Computed values

Calculations on an O atom (of a hydroxyl; neighbours In at 2.13 Å (which has 5 O), Zn at 2.25 Å (4 O), In at 2.28 Å (6 O); H at 1.018 Å; 1.02 Å from the defect) at interstitial H (charge +1; as a hydroxyl; nearest metals In at 2.5 Å, In at 2.6 Å, Zn at 2.7 Å, In at 2.8 Å and Zn at 2.9 Å) in amorphous InZnO_x (In/Zn = 2/1) (spectral broadening 1 eV, measured ZnO peak used as the energy calibration standard) with r²SCAN with a full core hole (remark: such values missed their lab check; a learned potential made the glass) yield a photon energy at which the O K-edge absorption cross section first reaches 0.25 Mb of 532.84 eV, a centroid energy of the O K-edge absorption spectrum between 528 and 548 eV of 539.45 eV, a position of the 1st of 2 absorption peaks at the O K edge of 534.8 eV and a photon energy of O K-edge absorption peak 2 of 2 of 539.6 eV.
Calculations on the O atom (of those within 4 Å) whose 1s level changes most at an O vacancy (charge +2) in a-InGaZnO4 at a low density of 5.24 g/cm³ with r²SCAN with a full core hole (remark: such values missed their lab check; a learned potential made the glass; some sites aren't minima in HSE06; most sites include a lasting rearrangement of the glass) yield a site-averaged O K-edge XANES onset energy (3 sites with 2 In, 1 Ga, and 1 Zn nearest neighbors, 0.25 Mb cross-section criterion, 1 eV broadening, energy scale aligned with the measured ZnO peak) of 531.44 eV, a mean O K-edge leading-edge position at 0.25 Mb for the 4 sites with 2 In and 1 Zn in the first coordination shell (1 eV broadening, calibrated to the experimental ZnO peak position) of 531.15 eV, a mean O K-edge leading-edge position at 0.25 Mb for the 3 sites with 2 In and 2 Zn in the first coordination shell (1 eV broadening, calibrated to the experimental ZnO peak position) of 531.57 eV, a site-averaged O K-edge XANES onset energy (5 sites with 1 In, 1 Ga, and 1 Zn nearest neighbors, 0.25 Mb cross-section criterion, 1 eV broadening, energy scale aligned with the measured ZnO peak) of 531.49 eV, a site-averaged O K-edge XANES centroid (35 sites, range 528–548 eV, broadening 1 eV, aligned to the experimental ZnO peak) of 538.49 eV and a centre of gravity of the oxygen K-edge X-ray absorption from 528 to 548 eV, with 1 eV broadening and the energy scale set by the measured ZnO peak, smallest of 35 site values of 537.78 eV.
Calculations on an O atom (neighbours Ga at 1.82 Å (which has 4 O), Ga at 1.85 Å (4 O), Zn at 2.05 Å (5 O)) in amorphous Ga-Zn oxide (Ga:Zn = 5:1) (defect-free, quenched sample 2, 1 eV broadening, energy scale calibrated to ZnO's measured peak) with LAK with a full core hole on r²SCAN geometries (remark: such values missed their lab check; a learned potential made the glass) yield a photon energy at which the O K-edge absorption cross section first reaches 0.25 Mb of 532.61 eV, a centroid energy of the O K-edge absorption spectrum between 528 and 548 eV of 538.45 eV, a position of the 1st of 2 absorption peaks at the O K edge of 536.6 eV and a photon energy of O K-edge absorption peak 2 of 2 of 543.9 eV.
With r²SCAN with a full core hole, we obtain for an O atom (neighbours Ga at 1.89 Å (which has 4 O), Ga at 1.98 Å (4 O), Ga at 1.98 Å (4 O), In at 2.57 Å (5 O); 2.51 Å from the defect) at an O vacancy (charge +2; the missing O was bonded to 2 In and 1 Ga; nearest metals Ga at 2.2 Å, In at 2.5 Å, In at 2.6 Å, Ga at 3.1 Å and In at 3.4 Å) in amorphous In-Ga-Zn oxide (In:Ga:Zn = 1:4:1) (1 eV broadening, energy scale calibrated to ZnO's measured peak) (remark: such values missed their lab check; a learned potential made the glass) a photon energy at which the O K-edge absorption cross section first reaches 0.25 Mb of 532.97 eV, a centroid energy of the O K-edge absorption spectrum between 528 and 548 eV of 538.29 eV, a position of the 1st of 2 absorption peaks at the O K edge of 535.2 eV and a photon energy of O K-edge absorption peak 2 of 2 of 538.2 eV.
With r²SCAN with a full core hole, we obtain for an O atom (neighbours Ga at 1.85 Å (which has 4 O), Ga at 1.89 Å (4 O), Ga at 1.96 Å (5 O)) in amorphous In-Ga oxide (In:Ga = 1:2) (defect-free, quenched sample 2, 1 eV broadening, energy scale calibrated to ZnO's measured peak) (remark: such values missed their lab check; a learned potential made the glass) a photon energy at which the O K-edge absorption cross section first reaches 0.25 Mb of 532.76 eV, a centroid energy of the O K-edge absorption spectrum between 528 and 548 eV of 538.88 eV, a position of the 1st of 4 absorption peaks at the O K edge of 534.4 eV, a photon energy of O K-edge absorption peak 2 of 4 of 536.9 eV, a hν at O K-edge XAS peak 3 of 4 of 538.6 eV and a X-ray absorption peak energy E_p (O K edge, 4th of 4 peaks) of 540.8 eV.
Calculations on an O atom (neighbours Ga at 1.82 Å (which has 4 O), Ga at 1.89 Å (5 O), Zn at 2.09 Å (4 O)) in amorphous GaZnO_x (Ga/Zn = 2/1) (defect-free, melt-quenched sample 3, broadened by 1 eV, energy scale aligned to the experimental peak of ZnO) with r²SCAN with a full core hole (remark: such values missed their lab check; a learned potential made the glass) yield a photon energy at which the O K-edge absorption cross section first reaches 0.25 Mb of 532.15 eV, a centroid energy of the O K-edge absorption spectrum between 528 and 548 eV of 539.07 eV, a position of the 1st of 3 absorption peaks at the O K edge of 534.0 eV, a photon energy of O K-edge absorption peak 2 of 3 of 539.4 eV and a hν at O K-edge XAS peak 3 of 3 of 542.7 eV.
With r²SCAN with a full core hole, we obtain for an O atom (of a hydroxyl; neighbours Ga at 1.83 Å (which has 4 O), Ga at 2.07 Å (5 O); H at 0.983 Å; 0.98 Å from the defect) at interstitial H (charge +1; as a hydroxyl; nearest metals Ga at 2.3 Å, Ga at 2.6 Å, Ga at 2.6 Å, Ga at 2.7 Å and Ga at 2.9 Å) in amorphous InGaO_x (In/Ga = 1/5) (spectral broadening 1 eV, measured ZnO peak used as the energy calibration standard) (remark: such values missed their lab check; a learned potential made the glass) a photon energy at which the O K-edge absorption cross section first reaches 0.25 Mb of 533.82 eV, a centroid energy of the O K-edge absorption spectrum between 528 and 548 eV of 539.78 eV, a position of the 1st of 3 absorption peaks at the O K edge of 535.9 eV, a photon energy of O K-edge absorption peak 2 of 3 of 539.7 eV and a hν at O K-edge XAS peak 3 of 3 of 547.2 eV.